Calculated properties

- Zr4O2N3F3 in P1: r²SCAN+D4 density 5.56 g/cm³
- YCd2AuS4 in P-3m1, trigonal: r²SCAN+rVV10 density 5.16 g/cm³, cohesive energy 4.03 eV/atom
- monoclinic aluminum niobate: r2SCAN density 4.33 g/cm³, energy above competing phases -27 meV/atom, cohesive energy 6.66 eV/atom
- Y2O2(O2) in P2_1/c, monoclinic: r²SCAN+rVV10 density 5.21 g/cm³, cohesive energy 6.62 eV/atom
- SrMn2Sb2 in P-3m1: r²SCAN+rVV10 density 5.27 g/cm³, energy above competing phases -51 meV/atom, cohesive energy 3.55 eV/atom
- KMg4(BO3)3 in P2/c: r2SCAN density 2.26 g/cm³, energy above competing phases 82 meV/atom, cohesive energy 5.76 eV/atom
- Pd2CdZn in Cmmm: r2SCAN density 10.45 g/cm³, cohesive energy 3.16 eV/atom, states at Fermi level 0.208 per eV per atom
- LaSbTe in P4/nmm, tetragonal: r²SCAN+D4 density 6.89 g/cm³, energy above competing phases 7 meV/atom, states at Fermi level 0.22 per eV per atom